Simulation summary

TaNbSe3 in Ama2, no. 40; r²SCAN+rVV10; average volume per atom: 21 A^3/atom